Simulation summary

La4NiBi2 [I4/mmm] / r2SCAN+rVV10 / ρλ product along the least favorable axis 33.2 ×10⁻¹⁶ Ω m²
BaRh2Ga2 [Fddd] / r2SCAN / ρλ product along the least favorable axis 375 ×10⁻¹⁶ Ω m²
Ta3Be2B4 [C2/m] / r2SCAN / ρλ product along the least favorable axis 14.2 ×10⁻¹⁶ Ω m²
SrLaSn [P63/mmc] / r2SCAN / ρλ product along the least favorable axis 31.4 ×10⁻¹⁶ Ω m²
Li4CrU3S8 [C2/m] / r2SCAN / ρλ product along the least favorable axis 978 ×10⁻¹⁶ Ω m² / transport spin polarisation 100 %
Ca2RuAl3 [P63/mmc] / r2SCAN / ρλ product along the least favorable axis 24.2 ×10⁻¹⁶ Ω m²
Y4ScAg [P4/mmm] / r2SCAN / ρλ product along the least favorable axis 71.3 ×10⁻¹⁶ Ω m² / transport spin polarisation -19 %
GdZnAl [P63/mmc] / r2SCAN / ρλ product along the least favorable axis 22.0 ×10⁻¹⁶ Ω m² / transport spin polarisation -12 %
Mn3Rh [Immm] / r2SCAN / ρλ product along the least favorable axis 33.0 ×10⁻¹⁶ Ω m²
YSc2AuO [P4/mmm] / r2SCAN / ρλ product along the least favorable axis 19.9 ×10⁻¹⁶ Ω m²
Zr4AgC3 [P63/mmc] / r2SCAN / ρλ product along the least favorable axis 36.2 ×10⁻¹⁶ Ω m² / transport spin polarisation 7 %
Ti2Ni2IrPdAl2 [P-4m2] / r2SCAN / ρλ product along the least favorable axis 28.0 ×10⁻¹⁶ Ω m²
Y4Pt5Cu [C2/m] / r2SCAN / ρλ product along the least favorable axis 31.1 ×10⁻¹⁶ Ω m²
Hf2PdZn16 [R3m] / r2SCAN / ρλ product along the least favorable axis 19.3 ×10⁻¹⁶ Ω m²
YCuAl2 [R-3m] / r2SCAN / ρλ product along the least favorable axis 25.2 ×10⁻¹⁶ Ω m²
SnTaSe2 [C2] / r2SCAN / ρλ product along the least favorable axis 44.2 ×10⁻¹⁶ Ω m²
La7Ir2Sn2 [Imm2] / r2SCAN / ρλ product along the least favorable axis 63.8 ×10⁻¹⁶ Ω m² / transport spin polarisation 7 %
HfVAl [Amm2] / r2SCAN / ρλ product along the least favorable axis 55.4 ×10⁻¹⁶ Ω m²
ordered Nb3W0.5Mo0.5 [Amm2] / r2SCAN / ρλ product along the least favorable axis 7.25 ×10⁻¹⁶ Ω m²
LaYZn2In2 [P-3m1] / r2SCAN / ρλ product along the least favorable axis 37.8 ×10⁻¹⁶ Ω m²
Ru4Al3B2 [P4/mmm] / r2SCAN / ρλ product along the least favorable axis 31.5 ×10⁻¹⁶ Ω m²
Ca3Pd2Ag4 [C2/m] / r2SCAN / ρλ product along the least favorable axis 20.5 ×10⁻¹⁶ Ω m²
MgNi9In2 [R-3m] / r2SCAN / ρλ product along the least favorable axis 19.2 ×10⁻¹⁶ Ω m² / transport spin polarisation 35 %
CaIr2Zn9 [I41/amd] / r2SCAN / ρλ product along the least favorable axis 20.8 ×10⁻¹⁶ Ω m²